Computed values

At the HSE level, the (10-11) surface of RuIr2Si2 [P-3m1] (11.4 Å film) shows a work function of 4.98 eV.
At the r2SCAN+SOC level, a neutral vacant Si site (9-fold site) in TaReSi [P31m] (27 atoms per supercell, pure elements as reference) shows a defect formation energy of 1.46 eV.
At the r2SCAN+D3(BJ)+SOC level, CuHf2Bi3 [P-4m2] shows a density of states within about 0.4 eV of the Fermi level of 0.503 states/eV per atom.
According to r²SCAN, a Ti-for-Al substitution in ZnAl2Se4 (zinc aluminum selenide) [I41/amd] (1 out of 8) has a lattice constant a of 7.509 Å, a lattice constant c of 10.60 Å, a mean distance from the doped site to its 6 nearest neighbours of 2.603 Å and a change in volume per atom of 0.621 %.
At the SevenNet-0 (machine-learned potential) level, a neutral vacant Mo site (next to 2 Ag, 1 Al, 10 Mo and 1 Pt) in Mo12PtAg2Al [P2/m] (32 atoms per supercell, pure elements as reference) shows a defect formation energy of 1.93 eV.
At the MS-B86bl level, I substituting for Te in HfTe4 [C2/c] (1 in 24) shows a density of states within about 0.4 eV of the Fermi level of 0.259 states/eV per atom.
At the r²SCAN level, a neutral vacant Pb site in a sheet of BaPbI (24-atom simulation cell) shows a calculated gap between filled and empty levels of 0.000 eV.
At the GGA-PBEsol level, Sb substituting for Si in orthorhombic ZnSiN2 [Pna21] (1 in 8) shows a calculated widest gap near the Fermi level of 2.034 eV and a calculated gap between filled and empty levels of 0.000 eV.
According to r²SCAN, a (11-20)-oriented surface of Na2CdSTe [P3m1] (11.4 Å thick film) has an ionization energy of 4.92 eV.
According to GGA-PBEsol, Ta4VMo [I4/mmm] has a density of states within about 0.4 eV of the Fermi level of 1.228 states/eV per atom, a shear modulus (Hill average) of 68.72 GPa, a Young's modulus (Hill average) of 186.3 GPa, a highest zone-centre vibration of the computed cell of 235.3 cm⁻¹, an energy of mixing from Ta2Mo and Ta2V in the P4/mmm structure of 3.289 meV/atom and a Poisson's ratio (Hill average) of 0.356.
At the r²SCAN level, a Sn-for-Al substitution (site 1 of 2) in Ga2AlAs3 [R3] (1 out of 8) (remark: doubtful) shows a substitution energy of 2.02 eV.
According to PET-OMAD-S (machine-learned potential), CaTiIr2Ge [I-4m2] has an energy of formation of -0.66 eV/atom.